HSE12s run on orthorhombic PtAg (#59), Au_{Ag} center, 1/16 substitution finished: density of states within about 0.4 eV of the Fermi level = 0.327 states/eV per atom
r²SCAN+rVV10 run on 2H-CuAlO2 (P63/mmc), Tl substituting for Al, 1 in 18 finished: substitution energy = 8.6 eV
PET-OMAD-S (machine-learned potential) run on rhombohedral WTi2VC4 (#160) finished: elastic constant C44 = 187.9 GPa, Poisson's ratio (Hill average) = 0.259, longitudinal speed of sound in a polycrystal = 7.768 km/s, transverse speed of sound in a polycrystal = 4.430 km/s, elastic Debye temperature = 687.8 K
DFT (PBEsol) run on 2H-MoSe2, Zr_{Mo} center, 1/8 substitution (remark: doubtful: it includes the strain energy of another functional's geometry) finished: substitution energy = -0.8 eV
PET-OMat-S (machine-learned potential) run on cubic ZrNbV4 (#216), Mo_{V} center, 1/16 substitution finished: substitution energy = -0.4 eV
hybrid DFT (HSE06) run on hexagonal Ba2SrAu6 (#191), (10-10) facet, 7.1 Å slab (remark: doubtful) finished: work function = 3.0 eV
HSE06+D3(BJ) run on SiSe2 (P21/c) finished: computed widest gap near the Fermi level = 3.231 eV, computed gap between filled and empty levels = 3.231 eV [experimental value: SiSe2 (phase not stated): band gap = 2.4 eV]
DFT (PBEsol) run on tetragonal YNiP2 (#119), Se_{P} center, 1/18 substitution finished: substitution energy = 0.2 eV
hybrid DFT (HSE06) run on Ti5Ru4Al (P4/mmm), (110) surface, 8.7 Å film finished: computed band gap = 0.0 eV
DFT (PBEsol) run on Co3Pt3Ni (R3m) finished: formation energy = 0.0 eV/atom
DFT (PBEsol) run on Y2Zr2N3 (C2/m), (001) surface, 16.6 Å film finished: work function = 3.5 eV
DFT (PBEsol) run on rhombohedral YRhH6 (#166), Er_{Y} center, 1/4 substitution (remark: doubtful) finished: net spin moment of the cell = 2.841 μB, largest spin moment on one atom = 2.698 μB
DFT-LDA run on triclinic In5Ga3Se4S4 (#1), Sb_{Se} center (site 2 of 4), 1/8 substitution (remark: doubtful: it includes the strain energy of another functional's geometry) finished: substitution energy = 1.9 eV
mTASK run on hexagonal perovskite BaNiO3, vanadium substitutional on Ni, 1/6 substitution finished: net spin moment of the cell = 1 μB, largest spin moment on one atom = 0.417 μB
rev-vdW-DF2 run on monoclinic HfSSe (#11), nanosheet, number of layers: 2 finished: electron affinity = 5.3 eV
hybrid DFT (HSE06) run on HfSn2S6, Bi_{Sn} center in a sheet, 1/8 substitution finished: electron affinity = 6.8 eV
hybrid DFT (HSE06) run on 4H-ZnS, Ge_{S} center (site 1 of 2), 1/16 substitution (remark: doubtful: it includes the strain energy of another functional's geometry) finished: substitution energy = 4.7 eV
HSE06+D3(BJ) run on monoclinic HfTaSe2Te2 (#12) (remark: doubtful: it includes the strain energy of another functional's geometry) finished: formation energy = -0.9 eV/atom
r²SCAN+rVV10 run on orthorhombic NiS2 (#58), (100) facet, 13.6 Å slab finished: work function = 5.3 eV
DFT (r2SCAN) run on orthorhombic CoSn4 (#68), (110) facet, 5.4 Å slab finished: surface energy = 0.5 J/m2
GAM run on Hf4ZrSTe9, nanosheet finished: computed gap between filled and empty levels = 0.000 eV
DFT (r2SCAN) run on orthorhombic Y6RuRh5 (#65), (010) facet, 7.2 Å slab finished: surface energy = 1.5 J/m2
DFT (PBEsol) run on orthorhombic Ag5Cu (#38) (remark: without LO-TO splitting) finished: highest zone-center phonon = 189 cm-1
HSE12s run on monoclinic Sr3Pd2Sn3 (#12), (010) facet, 9.3 Å slab finished: work function = 2.8 eV